1. bixbyite In2O3 (Ia-3), N on O's site next to Sn on In's site, charge +1, spin 1/2, on the In site with 6 O at a mean 2.18 Å, about C1 symmetry: DD-PBE0 on HSE06 geometries combined contribution of all indium atoms to the net spin magnetisation 0.00 electrons, combined contribution of all nitrogen atoms to the net spin magnetisation 0.83 electrons, combined contribution of all oxygen atoms to the net spin magnetisation 0.18 electrons, combined contribution of all tin atoms to the net spin magnetisation -0.01 electrons
2. amorphous In₃GaZn₂O₈ with an amorphous HfO₂ overlayer, In atom (bonded to 5 O at 2.04 to 2.34 Å; 2.2 Å from the defect's centre; 3.1 Å into the amorphous In3GaZn2O8 from the interface) at an O vacancy (charge +2; 4.0 Å into the amorphous In3GaZn2O8 from the interface) in a stack: r2SCAN ΔSCF on HSE06 geometries (remark: atoms' shifts narrowly missed their lab check; one small model of the interface; atoms move off their sites; the defect has rebonded away from its first site) ΔEB(In 3d) relative to the same atom in the defect-free system 0.48 eV
3. SiH₂Cl₂* dissociation into SiH₂Cl* and Cl* on Si-terminated Mo₃Si(110) with 14.8 preadsorbed F atoms per nm², slab area 1.35 × 10⁻¹⁴ cm² per cell: rev-vdW-DF2 (remark: this method missed its lab check on clean surfaces' barriers; the surface itself rearranges; the layer rearranges into a lower form than its reference; it may split as it lands; the layer has a lower arrangement that the search missed; counts from the reactant's rearranged layer; the top may be too high, as its layer is in a higher form than the reactant's; may include a further rebuilding of the surface) forward barrier Ea,fwd, referenced to the adsorbed reactant 2.34 eV
4. amorphous ternary oxide containing gallium and zinc in a mole ratio of 2 to 1, O atom (bonded to 1 Ga and 2 Zn; 3.21 Å from the defect) at an O vacancy with one H 3.5 Å away (charge -1; as H on metal; the missing O was bonded to 2 Ga and 1 Zn; the metals nearest to the vacant site are Ga at 1.3 Å, Ga at 1.8 Å, Zn at 2.1 Å, Ga at 3.2 Å and Ga at 3.5 Å): r2SCAN (remark: such values missed their lab check; a learned potential made the glass; metals trap two of the electrons) C_Q(¹⁷O) 5.02 MHz, asymmetry parameter η of the electric field gradient tensor 0.30
5. In-site-doped InAs (F-43m) with 5.6×10²⁰ Y atoms per cm³ (3.12% of that sublattice), charge-neutral periodic doping, cell fixed to the undoped r2SCAN+rVV10 lattice, dopant site symmetry -43m: r2SCAN (remark: not checked against measurements) mean bond distance between the yttrium atom and its first neighbours 2.747 angstrom, deviation of the yttrium position from the ideal site 0.00 angstrom, average bond length of the replaced host atom before doping 2.634 angstrom
6. 4H-SiC (P63mc), B on C's site next to a vacancy of C, on the quasi-cubic site of C and the quasi-cubic site of C, net spin 1 μB at charge 0 and 0 μB at charge -1: DD-r2SCAN + one-dimensional multiphonon theory with HSE06 coupling (remark: a lower electronic state was found; such values missed their lab check badly, and real capture can be far faster) σn (direct multiphonon, 300 K, q = 0) 1e-17 cm²
7. amorphous ternary oxide containing indium and gallium in a mole ratio of 1 to 5, O atom (bonded to 3 Ga at 1.88 to 1.92 Å), quenched sample no. 6, free of defects: HSE06 on r2SCAN geometries (remark: such values missed their lab check; a learned potential made the glass) C_Q(¹⁷O) 6.72 MHz
8. additional titanium atom in an amorphous Si-rich SiN:H matrix with 13 atomic percent hydrogen, Fermi level in the centre of the gap: r2SCAN+rVV10 on r2SCAN geometries (remark: not checked against measurements; the glass is a bond-switching model; no lower charge was tried) most stable charge state 0.00 e
9. the gas-phase protolysis Ta(CH3O)4(OH) + H2O → Ta(CH3O)3(OH)2 + CH3OH: transition-state theory with Eckart tunneling on r2SCAN-D4//ωB97X-D3(BJ) (remark: the same calculation in ωB97M-V missed its lab check on rates; overstated, as the saddle lies below the reactants) log10 k at 100 °C (high-pressure limit, k in cm³ molecule⁻¹ s⁻¹) -11.4, log10 k at 200 °C (high-pressure limit, k in cm³ molecule⁻¹ s⁻¹) -11.9, log10 k at 300 °C (high-pressure limit, k in cm³ molecule⁻¹ s⁻¹) -12.2, log10 k at 400 °C (high-pressure limit, k in cm³ molecule⁻¹ s⁻¹) -12.3
10. amorphous ternary oxide containing indium and gallium in a mole ratio of 1 to 1, Ga atom (bonded to 4 O; 3.35 Å from the defect) at interstitial H (charge -1; as H on metal; nearest metals Ga at 1.5 Å, Ga at 1.7 Å, Ga at 2.9 Å, In at 3.0 Å and In at 3.3 Å): r2SCAN (remark: such values missed their lab check; a learned potential made the glass; usually not the lowest form at this charge) ⁷¹Ga QCC (C_Q) -11.3 MHz, asymmetry parameter η of the electric field gradient tensor 0.55
11. single oxygen atom on the (100) face of platinum: PBEsol (remark: the same calculation in r2SCAN+rVV10 missed its lab check on barriers) activation energy for adatom hopping along the easiest direction 0.284 eV
12. interstitially incorporated H close to where an amorphous Al₂O₃ film meets bixbyite-phase In₂O₃(001), 2.6 Å from interface 2 on the bixbyite In₂O₃ side, q = +1: bonded to 1 O, q = -1: bonded to 1 In: HSE06 (remark: one site in one model; this method missed its lab check) isotropic HFCC (1H) of the atom with the largest spin population, charge state 0 1205.9 MHz
13. amorphous phase of In-Ga-Zn-O with 1:4:1 cation stoichiometry, O atom (bonded to 1 In, 1 Ga and 1 Zn; to 1 In and 2 Ga without the defect; 3.16 Å from the defect) at interstitial H (charge -1; as a hydroxyl; nearest metals In at 2.4 Å, Ga at 2.5 Å, Ga at 2.7 Å, In at 2.8 Å and In at 2.8 Å): HSE06 on r2SCAN geometries (remark: such values missed their lab check; a learned potential made the glass; metals trap two of the electrons, and in HSE06 such forms are almost never as stable as charge +1; includes a lasting rearrangement of the glass) C_Q(¹⁷O) 5.84 MHz
14. amorphous ternary oxide containing indium and gallium in a mole ratio of 3 to 1, O atom (bonded to 4 In at 2.10 to 2.25 Å), quenched sample no. 5, free of defects: HSE06 on r2SCAN geometries (remark: such values missed their lab check; a learned potential made the glass) C_Q(¹⁷O) -2.37 MHz
15. α-cristobalite SiO₂(101) slab bearing 4.9 single silanols (≡Si-OH) per square nanometer of surface, band of the Si-O stretch of OH bonded to Si (mixed with the motion of the slab's own bonds; bend of OH bonded to Si; the higher in wavenumber of 2 such; 4 modes per cell) at the reacting site after the step O-H* + MoCl5 → O-MoCl4* + HCl, computational cell 1.6 nm² in area: rev-vdW-DF2 (remark: the product may have lower forms) average interatomic distance in the bonds that stretch 1.632 angstrom
16. the reaction H2O* → OH* + H* on Ir(211) precovered with 9.1 O per nm², 1.09 nm² cell: harmonic transition-state theory on optB88-vdW//rev-vdW-DF2 (remark: the same calculation in rev-vdW-DF2 missed its lab check on clean surfaces' barriers; the layer has a lower arrangement that the search missed; the search may have missed a lower arrangement of the layer) log10 of the forward rate constant in s⁻¹ at 200 °C -0.7, log10 of the forward rate constant in s⁻¹ at 300 °C 1.6, log10 of the forward rate constant in s⁻¹ at 400 °C 3.3, base-10 logarithm of the reaction probability per incident gas molecule at 300 °C, if not blocked by the layer -6.2
17. wurtzite AlN, Hf(Al)-Mg(Al) pair, most stable configuration of each charge state: DD-r2SCAN (remark: not checked against measurements) (0/-1) thermodynamic transition level above the valence band edge 5.89 eV, dε(0/-1)/dP, referenced to the VBM 13 meV/GPa, pressure coefficient of EC − ε(0/-1) 31 meV/GPa
18. wurtzite GaN (P6₃mc), Mn(Ga)-S(N) pair, charge 0, spin 5/2, about Cs symmetry, nucleus: Mn with 3 N at 2.02 to 2.03 Å and 1 S at 2.33 Å, part of the defect and with the most spin: r2SCAN on HSE06 geometries (remark: not checked against measurements) ⁵⁵Mn quadrupole coupling constant CQ 70.4 MHz
19. bare hexagonal La2O3(0001), Ru atom (bonded to 4 O, and to O of the surface) of intact adsorbed RuO4, coverage 0.83 per nm²: r2SCAN on r2SCAN+rVV10 geometries Bader atomic charge q(Ru) in the electronic ground state 2.23 e
20. Al₃Nb (I4/mmm), Sc(Nb): r2SCAN net Bader charge of scandium 1.17 e, local magnetic moment on Sc 0 Bohr magnetons, V_rel 6.1 Å³, shortest scandium-aluminum distance 2.74 angstrom
21. cubic AsGa, O(As)-Va(As) pair, total magnetic moment 1 μB for q = +1 and 0 μB for q = 0, metastable configuration at q = +1: HISS (remark: one charge is never the lowest (negative U); one vibration describes it poorly; such values missed their lab check) effective phonon energy at charge +1, +1/0 configuration coordinate 9 meV, Huang–Rhys factor in charge state 0, starting from the geometry of charge state +1 39, effective phonon energy at charge 0, +1/0 configuration coordinate 11 meV, free-to-bound emission linewidth at 0 K (electron capture in charge state +1) 0.08 eV
22. pristine Ru(0001), ordered monolayer of C6H6O (R-OH → RO* + ½ H2, R = phenyl), 2-molecule cell, 3.97 molecules/nm²: optB88-vdW on rev-vdW-DF2 geometries (remark: not checked against measurements; a ring has leant over, and binds through its carbons) monolayer formation energy per molecule from the uncoated substrate and the vapor (negative values favorable) -1.62 eV
23. diamond cubic Si, Taᵢ, q = +2, S = 3/2, without phonon–carrier scattering, n_def = 1×10²⁰ cm⁻³: HSE06 (partly with r2SCAN force constants) + T-matrix and Boltzmann transport (remark: the same calculation in r2SCAN missed its lab check on dopants that give free carriers; leaves out scattering by the defect's spin or reorientation) mode-averaged phonon-defect scattering rate at 1 THz with only the interatomic force constants (IFCs) perturbed 0.020 ns⁻¹, mode-averaged phonon-defect scattering rate at 1.5 THz with only the interatomic force constants (IFCs) perturbed 0.11 ns⁻¹, mode-averaged phonon-defect scattering rate at 2 THz with only the interatomic force constants (IFCs) perturbed 0.44 ns⁻¹, mode-averaged phonon-defect scattering rate at 3 THz with only the interatomic force constants (IFCs) perturbed 6.4 ns⁻¹, mode-averaged phonon-defect scattering rate at 4 THz with only the interatomic force constants (IFCs) perturbed 87 ns⁻¹, mode-averaged phonon-defect scattering rate at 6 THz with only the interatomic force constants (IFCs) perturbed 170 ns⁻¹
24. amorphous In-Ga-Zn oxide (In:Ga:Zn = 2:3:1), In atom (neighbours O at 2.08, 2.08, 2.12, 2.16 and 2.23 Å; nearest metal Ga at 3.08 Å; 2.07 Å from the defect) at an O vacancy (charge +2; the missing O was bonded to 2 In and 1 Ga; nearest metals In at 2.1 Å, In at 2.4 Å, Ga at 2.8 Å, Ga at 3.1 Å and Zn at 3.3 Å): LAK on r2SCAN geometries (remark: such values missed their lab check, which had only other elements; a learned potential made the glass; includes a lasting rearrangement of the glass; the sign means little, as η is near 1) ¹¹⁵In C_Q 197 MHz, asymmetry parameter η of the electric field gradient tensor 0.94
25. atomic hydrogen on the Si-terminated (011) surface of PtSi (lattice axes b < a < c), precovered with 3.8 CH₂CHCH₂ per nm², slab area 1.58 × 10⁻¹⁴ cm² per cell: rev-vdW-DF2 minimum bond length from adsorbed-species hydrogen to surface silicon 1.50 angstrom
26. interstitial H in amorphous In-Mg-Zn oxide (In:Mg:Zn = 3:1:2), mean over sites: HSE06 (relaxed in HSE06) (remark: a learned potential made the glass; probably too shallow; leaves out levels buried in the valence band, so may be too shallow) filled Kohn-Sham level of H relative to the conduction band minimum, charge -1 -1.78 eV
27. C on O's site with added H near the interface of amorphous Al2O3 on amorphous InGaZnO4, 0.1 Å into the amorphous InGaZnO4 from interface 2: TASK (remark: one site in one model; shallow levels aren't counted; the passivant doesn't stay bonded at the defect; the defect moves or rebonds away from this site; includes a wider rearrangement of the stack; its depth differs with its charge) stable charge state at the a-InGaZnO₄ VBM 7 e, q(EF = E_CBM), a-InGaZnO₄ -1 e
28. Cu3Sn (Pmmn), D0a structure, axes b < c < a, in tension along [001], other stresses relaxed: RPBE tensile Cauchy stress σ at a strain of 11.2% 4.29 GPa, tensile Cauchy stress σ at a strain of 11.9% 4.34 GPa, tensile Cauchy stress σ at a strain of 12.5% 4.46 GPa, tensile Cauchy stress σ at a strain of 15% 4.78 GPa, tensile Cauchy stress σ at a strain of 17.5% 4.64 GPa
29. WC (P-6m2), WC-type structure, under a constant hydrostatic pressure of 8 GPa, in tension along [0001], other stresses relaxed, stress and strain counted from the hydrostatic state: r2SCAN (remark: past the first instability in r2SCAN) ε_trans (⊥ load, ⊥ [2-1-10]) at ε_axial = +15% -2.3 %, ε_trans (⊥ load, ⊥ [2-1-10]) at ε_axial = +17.5% -2.6 %, ε_trans (⊥ load, ⊥ [2-1-10]) at ε_axial = +20% -2.9 %, ε_trans (⊥ load, ⊥ [2-1-10]) at ε_axial = +22.5% -3.4 %, ε_trans (⊥ load, ⊥ [2-1-10]) at ε_axial = +25% -3.8 %, ε_trans (⊥ load, ⊥ [2-1-10]) at ε_axial = +27.5% -4.2 %
30. amorphous In-Ga-Zn oxide (In:Ga:Zn = 1:2:1), Zn atom (bonded to 4 O; 3.23 Å from the defect) at interstitial H (charge +1; as a hydroxyl; nearest metals In at 2.6 Å, Zn at 2.7 Å, In at 2.8 Å, Zn at 2.9 Å and In at 3.0 Å): r2SCAN (remark: not checked against measurements; a learned potential made the glass; without the cell's charged background, about 0.2 eV higher per unit of positive charge; with the core hole its sign may differ) initial-state Zn 1s core-level shift (CLS) from the mean Zn binding energy in the defect-free film 0.12 eV, initial-state zinc 1s core-electron binding energy minus that of the same atom without the defect -0.09 eV
31. sapphire (Al₂O₃), Irᵢ, charge 0, spin 1/2, about C1 symmetry, nucleus: O with 3 Al at 1.84 to 1.88 Å and 1 Ir at 2.01 Å, 2.01 Å from the atom with the most spin: r2SCAN on HSE06 geometries (remark: this charge is never the stable one) eQV_zz/h at the ¹⁷O nucleus -4.03 MHz, site spin magnetisation (Voronoi-cell integration) 0.062 electrons
32. elementary step Si₃H₈* → SiH₃SiH₂* + SiH₃* on NiSi(111) (Ni/Si termination) precovered with 6.9 Cl per nm², slab area 1.16 × 10⁻¹⁴ cm² per cell: optB88-vdW//rev-vdW-DF2 (remark: the same calculation in rev-vdW-DF2 missed its lab check on clean surfaces' barriers) reverse Ea relative to isolated adsorbed products 2.73 eV, apparent activation energy relative to the gas-phase reactant 1.56 eV